Calculated properties

The (001) surface of Pd3AuCu [C2/c] (8.9 Å film) was studied in BLYP, where its workfunction equals 4.89 eV. Within OFR2, the (100) Sc4TiN4 surface [I4/m] (13.9 Å thick layer) is found to have a workfunction of 2.38 eV. the (100) Ca2CuO3 surface [Immm] (8.1 Å thick layer) was studied in LDA, where its workfunction equals 3.37 eV. The (010) surface of YbFeGe [C2/m] (4.1 Å film) was studied in HSE (remark: doubtful), where its workfunction equals 3.31 eV. Within r²SCAN, the (11-20) Ce2In surface [P6_3/mmc] (5.4 Å thick layer) (remark: doubtful) is found to have a workfunction of 3.75 eV. Within WC, a (11-20) film of VTlF2 (about 10 Å thick (on the ordered crystal's own axes), with In for the outermost Tl) is found to have a workfunction of 2.97 eV. The (110) surface of Ta2NbWC4 [P4mm] (4.4 Å film) was studied in r²SCAN, where its workfunction equals 3.46 eV. the (110) Ru4PdSi5 surface [P4/mmm] (8.3 Å thick layer) was studied in HSE, where its workfunction equals 4.99 eV. The (100) surface of Mn2Pd6Ag [C2/m] (4.1 Å film) was studied in r²SCAN (remark: not the ground state), where its workfunction equals 4.32 eV. A (0001) film of TiZn3 (about 8 Å thick, with Pt for the outermost Zn) was studied in SCAN+rVV10, where its workfunction equals 5.00 eV. The (001) surface of TaRh2 [Cmcm] (3.9 Å film) was studied in r²SCAN+SOC, where its workfunction equals 4.68 eV. Within r²SCAN, a (100) film of Sc2Pt5Zn (about 8 Å thick (on the ordered crystal's own axes)) is found to have a workfunction of 3.96 eV. Within r²SCAN, the (110) Hf2TaIr surface [P4/mmm] (4.6 Å thick layer) is found to have a workfunction of 4.08 eV. The (101) surface of Ta4PtNi [P4/mcc] (5.9 Å film) was studied in GGA-PBEsol, where its workfunction equals 4.40 eV. A free-standing 2D crystal of LaGeI [P-3m1] (2L) was studied in LDA (remark: doubtful), where its workfunction equals 4.42 eV. Within r²SCAN, the (10-10) YbAuIn surface [P-62m] (13.5 Å thick layer) is found to have a workfunction of 3.31 eV. the (10-10) MgYZn surface [P-62m] (6.4 Å thick layer) was studied in vdW-DF3-opt2, where its workfunction equals 3.32 eV. Within HSE, a thin (10-10)-oriented layer of Ti4Nb3Pt2 (ca. 8 Å thick, in the ordered crystal's own setting) (remark: doubtful: this k-mesh is coarse for a metal) is found to have a workfunction of 3.82 eV. A (11-20) film of TiCoAl2 (about 8 Å thick (on the ordered crystal's own axes), with Cu for the outermost Al) was studied in GGA-PBEsol, where its workfunction equals 3.88 eV. Within LDA, the (101) surface of Sc4ZrAg [P4/mmm] (9.3 Å film) is found to have a workfunction of 3.44 eV. the (101) Hf3Ru2Ir surface [P4/mmm] (9.2 Å thick layer) was studied in r²SCAN+SOC, where its workfunction equals 3.50 eV. The (110) surface of BaCaZn [I4mm] (13.6 Å film) was studied in LDA, where its workfunction equals 1.62 eV. Within GGA-PBEsol, a thin (100)-oriented layer of ScAu8Ag2 (ca. 14 Å thick, in the ordered crystal's own setting) is found to have a workfunction of 4.49 eV. the (110) Sc8RuCu2 surface [C2/m] (8.9 Å thick layer) was studied in rev-vdW-DF2, where its workfunction equals 3.29 eV.